First-principles data

When Al₂CaS₄ (No. 97) is calculated with PBEsol+SOC, the elastic stiffness coefficient c33 is 146.9 GPa, the elastic stiffness coefficient c44 is 26.18 GPa, the ν_VRH is 0.254, the longitudinal acoustic velocity (polycrystalline average) is 5.596 km/s, the transverse elastic wave velocity in the polycrystal is 3.213 km/s and the θ_D from elastic constants is 384.1 K.

We ran hybrid DFT (HSE06) on LaMo2Si2C (P4/mmm) and found that its elastic stiffness coefficient c33 is 313.7 GPa, its elastic stiffness coefficient c44 is 103.7 GPa, its ν_VRH is 0.238, its longitudinal acoustic velocity (polycrystalline average) is 7.041 km/s, its transverse elastic wave velocity in the polycrystal is 4.130 km/s and its θ_D from elastic constants is 539.5 K.

We ran vdW-DF2 on SnNi₆Sb (No. 187) and found that its elastic stiffness coefficient c33 is 189.6 GPa, its elastic stiffness coefficient c44 is 31.73 GPa, its ν_VRH is 0.351, its longitudinal acoustic velocity (polycrystalline average) is 4.461 km/s, its transverse elastic wave velocity in the polycrystal is 2.136 km/s and its θ_D from elastic constants is 295.2 K.

When BiIn₂Au₂Sb (No. 160) is calculated with DFT-PBEsol, the elastic stiffness coefficient c33 is 93.18 GPa, the elastic stiffness coefficient c44 is 14.51 GPa, the ν_VRH is 0.419, the longitudinal acoustic velocity (polycrystalline average) is 2.943 km/s, the transverse elastic wave velocity in the polycrystal is 1.096 km/s and the θ_D from elastic constants is 126.2 K.